First-principles data

* Ti at the coincidence interface of Cu(111) with Mo(110), one solute atom per 1.11 nm², matched at 10:8 surface cells, rotated by 5.3°, Mo strained by 0.3% and -1.7%: GGA-PBEsol (remark: the same calculation in r2SCAN missed its lab check; an idealized interface, with no sites tried inside the Mo; the conductor would break within itself first) Rice-Wang change in work of separation per solute atom, solute on the Cu fracture surface (negative if embrittling) 0.40 eV
* Mg substituting for Co at the coincidence interface of Si-terminated CoSi2(111) with Ta-terminated WC-type TaN(0001), one solute atom per 0.86 nm², matched at 7:12 surface cells, rotated by 10.9°, TaN strained by -2.2% and -2.2%: r²SCAN (remark: this method missed its lab check; an idealized interface, with no sites tried inside the TaN; the conductor would break within itself first) effect of solute on work of separation, per solute atom, Rice-Wang (positive = cohesion-enhancing, negative = embrittling), CoSi2-side fracture surface carrying the solute -1.35 eV, ΔW_sep/A, solute on the CoSi2 fracture surface -0.25 J/m^2
* phosphorus at the coincidence-lattice interface of iridium (111) with the nitrogen-terminated (0001) face of WC-type TaN, 1 solute per 1.02 nm², 16:13 surface unit cell match, twist angle 13.9°, TaN strain 2.7% and 2.7%: GGA-PBEsol (remark: the same calculation in r2SCAN missed its lab check; an idealized interface, with no sites tried inside the TaN; the fracture surfaces are metastable) Rice-Wang change in work of separation per solute atom, solute on the Ir fracture surface (negative if embrittling) -0.90 eV
* P substituting for Si at the coincidence interface of Si-terminated CoSi2(111) with Ti(0001), one solute atom per 0.86 nm², matched at 7:12 surface cells, rotated by 10.9°, Ti strained by -2.2% and -2.2%: r²SCAN (remark: this method missed its lab check; an idealized interface, with no sites tried inside the Ti; the partner has distorted; the fracture surfaces are metastable; the host has moments that may be an artifact; the interface was relaxed in a higher electronic state; the conductor would break within itself first) Rice-Wang change in work of separation per solute atom, solute on the Ti fracture surface (negative if embrittling) -0.06 eV, ΔW_sep (solute on the Ti fracture surface) -0.01 J/m^2
* zirconium at the coincidence-lattice interface of molybdenum (110) with the tantalum-terminated (0001) face of WC-type TaN, 1 solute per 1.05 nm², 15:14 surface unit cell match, twist angle 0.4°, TaN strain 1.4% and -0.7%: RPBE (remark: the same calculation in r2SCAN missed its lab check; an idealized interface, with no sites tried inside the TaN) effect of solute on work of separation, per solute atom, Rice-Wang (positive = cohesion-enhancing, negative = embrittling), TaN-side fracture surface carrying the solute -0.05 eV
* W-for-Ni substitution at the Σ5 (210)[001] STGB of fluorite NiSi2, area per solute atom of 1.30 nm²: RPBE (remark: not checked against measurements; the cut leaves faces that lie above the crystal's plain ones) Rice-Wang embrittlement energy per solute atom, signed negative for embrittlers and positive for cohesion enhancers, solute at its lowest-energy site on either fracture surface 0.45 eV
* Si_Hf at the (110) twin boundary in monoclinic HfO2, charge state q = 0, one solute per 1.15 nm² of boundary: HSE06 (remark: not checked against measurements; the cut leaves faces that lie above the crystal's plain ones) Δ(2γ_int) per solute atom in the Rice-Wang model, solute in the as-cleaved position (negative = embrittling) -0.77 eV
* Si-site Al at the commensurate tetragonal MoSi2(110)/TiN(111) heterointerface, N-terminated on the TiN side, 1 solute per 0.71 nm², 4:9 surface unit cell match, twist angle 0.1°, TiN strain 0.9% and 0.6%: GGA-PBEsol (remark: the same calculation in r2SCAN missed its lab check; an idealized interface, with no sites tried inside the TiN; the fracture surfaces are metastable) effect of solute on work of separation, per solute atom, Rice-Wang (positive = cohesion-enhancing, negative = embrittling), MoSi2-side fracture surface carrying the solute 0.22 eV